Simulation summary

r2SCAN meta-GGA run on CaAg2Al2 (P4/nmm) finished: minimum Ag–Al interatomic distance = 2.55 Å, minimum Ca–Ag interatomic distance = 3.30 Å
r2SCAN meta-GGA run on Na2SrEuF8 (I-4m2) finished: minimum Eu–F interatomic distance = 2.26 Å, minimum Na–F interatomic distance = 2.43 Å, minimum Sr–F interatomic distance = 2.46 Å
r2SCAN meta-GGA run on RbVO2(IO3)2 (P-1) finished: minimum V–O interatomic distance = 1.63 Å, minimum I–O interatomic distance = 1.78 Å, minimum Rb–O interatomic distance = 2.96 Å
r2SCAN+rVV10 run on CePaSe3 (Pnma) finished: minimum Pa–Se interatomic distance = 2.92 Å, minimum Ce–Se interatomic distance = 2.97 Å
r2SCAN meta-GGA run on CaThSi2O7 (C2) finished: minimum Si–O interatomic distance = 1.62 Å, minimum Th–O interatomic distance = 2.30 Å, minimum Ca–O interatomic distance = 2.34 Å
r2SCAN meta-GGA run on HfZrNiAs (P2_1/m) finished: minimum Ni–As interatomic distance = 2.41 Å, minimum Hf–Ni interatomic distance = 2.64 Å, minimum Zr–Ni interatomic distance = 2.74 Å
r2SCAN meta-GGA run on Ni2Zn (P-3m1) finished: minimum Ni–Zn interatomic distance = 2.40 Å, first-neighbor distance r(Ni–Ni) = 2.44 Å
r2SCAN meta-GGA run on AgAu5Ga2 (Immm) finished: minimum Au–Ga interatomic distance = 2.53 Å, minimum Ag–Au interatomic distance = 2.98 Å
r2SCAN meta-GGA run on Ba3Sr3Mg2 (Immm) finished: minimum Sr–Mg interatomic distance = 3.66 Å, minimum Ba–Mg interatomic distance = 3.70 Å, minimum Ba–Sr interatomic distance = 4.22 Å
r2SCAN meta-GGA run on Sr3EuZr4O12 (Pm) finished: minimum Zr–O interatomic distance = 2.09 Å, minimum Eu–O interatomic distance = 2.50 Å, minimum Sr–O interatomic distance = 2.51 Å
r2SCAN meta-GGA run on Y3Cu11 (Immm) finished: first-neighbor distance r(Cu–Cu) = 2.41 Å, minimum Y–Cu interatomic distance = 2.84 Å
r2SCAN meta-GGA run on Nb2Ni3S8 (Pbam) finished: minimum Ni–S interatomic distance = 2.20 Å, minimum Nb–S interatomic distance = 2.41 Å
r2SCAN meta-GGA run on Pd3Pt2Au4 (C2/m) finished: minimum Pd–Au interatomic distance = 2.78 Å, minimum Pd–Pt interatomic distance = 2.79 Å, minimum Pt–Au interatomic distance = 2.83 Å
r2SCAN meta-GGA run on ScVPd14 (P4/mmm) finished: first-neighbor distance r(Pd–Pd) = 2.73 Å, minimum V–Pd interatomic distance = 2.73 Å, minimum Sc–Pd interatomic distance = 2.76 Å
r2SCAN meta-GGA run on VCr2Fe (F-43m) finished: first-neighbor distance r(Cr–Cr) = 2.56 Å, minimum Cr–Fe interatomic distance = 2.56 Å, minimum V–Cr interatomic distance = 2.56 Å
r2SCAN+U run on Ce3EuO4Cl4 (Pmm2) finished: minimum Ce–O interatomic distance = 2.29 Å, minimum Eu–O interatomic distance = 2.39 Å, minimum Eu–Cl interatomic distance = 3.10 Å, minimum Ce–Cl interatomic distance = 3.14 Å
r2SCAN+rVV10 run on V2WSe4S2 (P3m1) finished: minimum W–S interatomic distance = 2.43 Å, minimum V–Se interatomic distance = 2.47 Å
r2SCAN meta-GGA run on TiTa3W4 (Immm) finished: first-neighbor distance r(W–W) = 2.74 Å, minimum Ta–W interatomic distance = 2.76 Å, first-neighbor distance r(Ta–Ta) = 2.80 Å, minimum Ti–Ta interatomic distance = 2.81 Å
r2SCAN meta-GGA run on Li2EuSiS4 (I-42m) finished: minimum Si–S interatomic distance = 2.13 Å, minimum Li–S interatomic distance = 2.45 Å, minimum Eu–S interatomic distance = 3.07 Å
r2SCAN meta-GGA run on Na3LiRuO5 (P-1) finished: minimum Ru–O interatomic distance = 1.83 Å, minimum Li–O interatomic distance = 1.98 Å, minimum Na–O interatomic distance = 2.25 Å
r2SCAN meta-GGA run on Pt3Cu8 (C2/m) finished: minimum Pt–Cu interatomic distance = 2.58 Å, first-neighbor distance r(Cu–Cu) = 2.59 Å
r2SCAN meta-GGA run on MgCo2Ge2 (I4/mmm) finished: minimum Co–Ge interatomic distance = 2.29 Å, minimum Mg–Ge interatomic distance = 2.99 Å
r2SCAN meta-GGA run on K2TcO4 (C2/m) finished: minimum Tc–O interatomic distance = 1.77 Å, minimum K–O interatomic distance = 2.70 Å
r2SCAN+rVV10 run on Tl2PuTe3 (C2/m) finished: minimum Pu–Te interatomic distance = 3.07 Å, minimum Tl–Te interatomic distance = 3.26 Å
r2SCAN meta-GGA run on Ca3Pd3Sn (Cmcm) finished: first-neighbor distance r(Pd–Pd) = 2.68 Å, minimum Pd–Sn interatomic distance = 2.69 Å, minimum Ca–Pd interatomic distance = 3.07 Å
r2SCAN meta-GGA run on CaAu6Si2 (P4/mmm) finished: first-neighbor distance r(Si–Si) = 2.37 Å, minimum Au–Si interatomic distance = 2.48 Å, first-neighbor distance r(Au–Au) = 2.93 Å, minimum Ca–Au interatomic distance = 3.19 Å
r2SCAN+rVV10 run on Sr2Sb2O2Te3 (C2/m) finished: minimum Sb–O interatomic distance = 1.98 Å, minimum Sr–O interatomic distance = 2.50 Å, minimum Sb–Te interatomic distance = 3.02 Å
r2SCAN meta-GGA run on Ti2Pd9Pt (P4/mmm) finished: minimum Ti–Pd interatomic distance = 2.67 Å, first-neighbor distance r(Pd–Pd) = 2.73 Å, minimum Pd–Pt interatomic distance = 2.76 Å
r2SCAN meta-GGA run on ZrFeAs (I4/mmm) finished: minimum Fe–As interatomic distance = 2.58 Å, minimum Zr–As interatomic distance = 2.73 Å
r2SCAN meta-GGA run on Y2Mg17Ru4 (I-42m) finished: minimum Y–Ru interatomic distance = 2.56 Å, minimum Mg–Ru interatomic distance = 2.68 Å, first-neighbor distance r(Mg–Mg) = 2.91 Å
r2SCAN meta-GGA run on Tl6UO12 (R-3) finished: minimum U–O interatomic distance = 2.08 Å, minimum Tl–O interatomic distance = 2.17 Å
r2SCAN+rVV10 run on Y3In3PaSe8 (R-3m) finished: minimum Y–Se interatomic distance = 2.86 Å, minimum Pa–Se interatomic distance = 2.87 Å, minimum In–Se interatomic distance = 3.25 Å